First-principles data

| Formula | Case | Method | Remark | Result |
|---|---|---|---|---|
| zinc blende Ga$_{0.75}$Sc$_{0.25}$N doped with 12.5% La on the cation sites | stress-free, one quasi-random Ga30Sc12La6N48 cell | r²SCAN+rVV10 | - | effective coordination number of gallium 4.0; average bond length of Ga 1.973 Å; effective coordination number of scandium 4.0; average bond length of Sc 2.084 Å; effective coordination number of lanthanum 4.0; average bond length of La 2.352 Å |
| In-doped wurtzite GaN with In on 16.7% of cation sites | (0001) film at -2% biaxial strain, one quasi-random Ga40In8N48 cell | r²SCAN+rVV10 | - | effective coordination number of gallium 4.0; average bond length of Ga 1.934 Å; effective coordination number of indium 4.0; average bond length of In 2.101 Å; effective coordination number of nitrogen 3.9; average bond length of N 1.951 Å |
| Y-doped wurtzite GaN with Y on 33.3% of cation sites | (0001) film at -1% biaxial strain, one quasi-random Ga32Y16N48 cell | r²SCAN+rVV10 | - | effective coordination number of gallium 4.0; average bond length of Ga 1.967 Å; effective coordination number of yttrium 4.0; average bond length of Y 2.224 Å; effective coordination number of nitrogen 3.6; average bond length of N 2.014 Å |
| zinc blende Ga0.75Sc0.25N with Y on 4.17% of the cation sites | stress-free, one quasi-random Ga34Sc12Y2N48 cell | r²SCAN+rVV10 | - | effective coordination number of gallium 4.0; average bond length of Ga 1.963 Å; effective coordination number of scandium 4.0; average bond length of Sc 2.072 Å; effective coordination number of yttrium 4.0; average bond length of Y 2.200 Å |
| cubic rocksalt (B1) GaN with magnesium and silicon substituting 16.7% and 16.7% of the cations, respectively | stress-free, one quasi-random Ga32Mg8Si8N48 cell | r²SCAN+rVV10 | - | effective coordination number of gallium 5.7; average bond length of Ga 2.090 Å; effective coordination number of silicon 5.7; average bond length of Si 1.928 Å; effective coordination number of magnesium 5.9; average bond length of Mg 2.162 Å |
| Dy-substituted GaN in the layered hexagonal phase, kept flat, with Dy at 16.7% cation-site occupancy | stress-free, one quasi-random Ga40Dy8N48 cell | r²SCAN+rVV10 | - | effective coordination number of gallium 3.6; average bond length of Ga 1.961 Å; effective coordination number of dysprosium 4.6; average bond length of Dy 2.245 Å; effective coordination number of nitrogen 3.4; average bond length of N 1.985 Å |
| rock salt GaN with Mg on 25% of the cation sites and Si on 25% of the cation sites | stress-free, one quasi-random Ga24Mg12Si12N48 cell | r²SCAN+rVV10 | - | effective coordination number of gallium 5.6; average bond length of Ga 2.082 Å; effective coordination number of silicon 5.3; average bond length of Si 1.910 Å; effective coordination number of magnesium 5.9; average bond length of Mg 2.163 Å |
| Al-doped wurtzite Ga$_{0.75}$Sc$_{0.25}$N with Al on 33.3% of cation sites | stress-free, one quasi-random Ga20Al16Sc12N48 cell | r²SCAN+rVV10 | - | effective coordination number of gallium 4.0; average bond length of Ga 1.955 Å; effective coordination number of aluminum 4.0; average bond length of Al 1.903 Å; effective coordination number of scandium 4.0; average bond length of Sc 2.075 Å |
| Be and Ti co-doped wurtzite GaN (4.17% and 4.17% of cation sites, respectively) | stress-free, one quasi-random Ga44Be2Ti2N48 cell | r²SCAN+rVV10 | - | effective coordination number of gallium 4.0; average bond length of Ga 1.943 Å; effective coordination number of beryllium 3.9; average bond length of Be 1.817 Å; effective coordination number of titanium 4.0; average bond length of Ti 1.924 Å |
| ZrO$_{2}$ (polar orthorhombic, No. 29) doped with Ga and Ta on 6.25% and 6.25% of the cation sites respectively | stress-free, one quasi-random Zr28Ga2Ta2O64 cell | r²SCAN+rVV10 | - | effective coordination number of gallium 5.5; average bond length of Ga 2.014 Å; effective coordination number of zirconium 6.6; average bond length of Zr 2.139 Å; effective coordination number of tantalum 6.4; average bond length of Ta 2.035 Å |
| Mg and Ti co-doped wurtzite GaN (25% and 25% of cation sites, respectively) | stress-free, one quasi-random Ga24Mg12Ti12N48 cell | r²SCAN+rVV10 | - | effective coordination number of gallium 3.9; average bond length of Ga 1.950 Å; effective coordination number of magnesium 3.9; average bond length of Mg 2.064 Å; effective coordination number of titanium 3.9; average bond length of Ti 1.918 Å |
| zinc blende GaN doped with 33.3% Nd on the cation sites | stress-free, one quasi-random Ga32Nd16N48 cell | r²SCAN+rVV10 | - | effective coordination number of gallium 3.9; average bond length of Ga 1.976 Å; effective coordination number of neodymium 4.0; average bond length of Nd 2.321 Å; effective coordination number of nitrogen 3.3; average bond length of N 2.020 Å |
| layered hexagonal (held flat) GaN with Li on 12.5% of the cation sites and Nb on 12.5% of the cation sites | stress-free, one quasi-random Ga36Li6Nb6N48 cell | r²SCAN+rVV10 | - | effective coordination number of gallium 3.7; average bond length of Ga 1.951 Å; effective coordination number of niobium 4.0; average bond length of Nb 1.974 Å; effective coordination number of lithium 3.8; average bond length of Li 2.055 Å |
| wurtzite Ga0.75Sc0.25N with Lu on 12.5% of the cation sites | stress-free, one quasi-random Ga30Sc12Lu6N48 cell | r²SCAN+rVV10 | - | effective coordination number of gallium 4.0; average bond length of Ga 1.963 Å; effective coordination number of lutetium 4.0; average bond length of Lu 2.164 Å; effective coordination number of scandium 4.0; average bond length of Sc 2.087 Å |
| wurtzite-type GaN | (0001) film at -1% biaxial strain | r²SCAN+rVV10 | - | effective coordination number of gallium 4.0; average bond length of Ga 1.934 Å; effective coordination number of nitrogen 4.0; average bond length of N 1.934 Å |
| Hf$_{0.5}$Zr$_{0.5}$O$_{2}$ with the monoclinic P21/c structure and dual cation substitution by Ga (12.5%) and Nb (12.5%) | stress-free, one quasi-random Hf12Zr12Ga4Nb4O64 cell | r²SCAN+rVV10 | - | effective coordination number of gallium 5.2; average bond length of Ga 1.987 Å; effective coordination number of hafnium 6.6; average bond length of Hf 2.120 Å; effective coordination number of zirconium 6.5; average bond length of Zr 2.124 Å |
| La-doped wurtzite GaN with La on 8.33% of cation sites | (0001) film at -2% biaxial strain, one quasi-random Ga44La4N48 cell | r²SCAN+rVV10 | - | effective coordination number of gallium 4.0; average bond length of Ga 1.938 Å; effective coordination number of lanthanum 4.0; average bond length of La 2.304 Å; effective coordination number of nitrogen 3.8; average bond length of N 1.943 Å |
| Mg and Nb co-doped wurtzite GaN (33.3% and 16.7% of cation sites, respectively) | stress-free, one quasi-random Ga24Mg16Nb8N48 cell | r²SCAN+rVV10 | - | effective coordination number of gallium 3.8; average bond length of Ga 1.952 Å; effective coordination number of niobium 3.9; average bond length of Nb 1.951 Å; effective coordination number of magnesium 3.9; average bond length of Mg 2.054 Å |
| Ga/Nb co-doped orthorhombic Pbcn HfO$_{2}$ with 12.5% Ga and 12.5% Nb on the cation sites | stress-free, one quasi-random Hf24Ga4Nb4O64 cell | r²SCAN+rVV10 | - | effective coordination number of gallium 5.5; average bond length of Ga 1.999 Å; effective coordination number of hafnium 5.8; average bond length of Hf 2.074 Å; effective coordination number of niobium 5.5; average bond length of Nb 1.977 Å |
| Sc-doped wurtzite GaN with Sc on 25% of cation sites | (0001) film at +3% biaxial strain, one quasi-random Ga36Sc12N48 cell | r²SCAN+rVV10 | - | effective coordination number of gallium 4.0; average bond length of Ga 1.979 Å; effective coordination number of scandium 4.0; average bond length of Sc 2.107 Å; effective coordination number of nitrogen 3.9; average bond length of N 2.004 Å |
| layered hexagonal (held flat) Ga0.75Sc0.25N with Y on 8.33% of the cation sites | stress-free, one quasi-random Ga32Sc12Y4N48 cell | r²SCAN+rVV10 | - | effective coordination number of gallium 3.9; average bond length of Ga 1.996 Å; effective coordination number of yttrium 4.7; average bond length of Y 2.238 Å; effective coordination number of scandium 4.6; average bond length of Sc 2.127 Å |
| polar orthorhombic (Pca21) Hf0.5Zr0.5O2 with Al on 6.25% of the cation sites, Ga on 6.25% of the cation sites and compensating vacancies on 3.12% of the O sites | stress-free, one quasi-random Hf14Zr14Al2Ga2O62 cell | r²SCAN+rVV10 | the polar phase is strongly distorted | effective coordination number of gallium 5.3; average bond length of Ga 1.965 Å; effective coordination number of oxygen 3.2; average bond length of O 2.092 Å |
| zinc blende GaN doped with 16.7% Yb on the cation sites | stress-free, one quasi-random Ga40Yb8N48 cell | r²SCAN+rVV10 | - | effective coordination number of gallium 4.0; average bond length of Ga 1.958 Å; effective coordination number of ytterbium 4.0; average bond length of Yb 2.167 Å; effective coordination number of nitrogen 3.8; average bond length of N 1.978 Å |
| wurtzite GaN with B on 4.17% of the cation sites | (0001) film at +1% biaxial strain, one quasi-random Ga46B2N48 cell | r²SCAN+rVV10 | - | effective coordination number of gallium 4.0; average bond length of Ga 1.951 Å; effective coordination number of boron 4.0; average bond length of B 1.665 Å; effective coordination number of nitrogen 3.8; average bond length of N 1.926 Å |